Calculated properties

CAM-B3LYP run on Hf₄O (#148) finished: calculated gap between filled and empty levels = 0.099 eV
GGA-PBEsol run on La₂ZnGa₂ (#12), Hᵢ⁰ center, 30-atom simulation cell, with respect to the elemental phases finished: formation energy = -0.94 eV
HSE run on RuRhNiAl₃ (#99), Ge_Al center (next to 6 Al, 4 Ni and 4 Ru), site fraction 1/12 finished: density of states within about 0.4 eV of the Fermi level = 0.184 states/eV per atom
r2SCAN+rVV10 run on YRhBC (#129), Rhᵢ⁰ center, 32-atom simulation cell, with respect to the elemental phases (remark: doubtful: it includes the strain energy of another functional's geometry) finished: formation energy = 3.07 eV
GGA-PBEsol run on LaInAl (Pnma), neutral In vacancy, 24-atom cell, from the pure elements finished: formation energy = 2.05 eV
MACE-MPA-0 (machine-learned potential) run on Gadox (Gd₂O₂S), (101̄1)-oriented surface, slab thickness = 5.9 Å finished: surface energy = 1.47 J/m2
HISS run on Ta₅TiFe₂ (#115) finished: volume = 15.5 Å³/atom
r2SCAN+rVV10 run on (001)-oriented MnTiF₆ surface (#225), slab thickness = 7.9 Å finished: calculated band gap = 1.91 eV
rVV10 run on BaPb2C2O6F2 (R-3m), Cu substituting for Pb, 1 in 8 finished: net spin moment of the cell = 1 μB, largest spin moment on one atom = 0.573 μB
PET-OMat-S (machine-learned potential) run on (101̄0)-oriented Hf₂Ni₄ZnAl surface (#164), slab thickness = 7.0 Å finished: surface energy = 2.32 J/m2
r²SCAN run on ZrCo4Pd (F-43m), neutral Zr-on-Pd antisite, 24-atom cell finished: mean outward shift of the defect site's first shell of neighbours = 0.025 Å, largest shift of a host atom = 0.133 Å
r²SCAN run on (100)-oriented Ni₂Ge₃O₈ surface (#12), slab thickness = 14.1 Å finished: electron affinity = 3.73 eV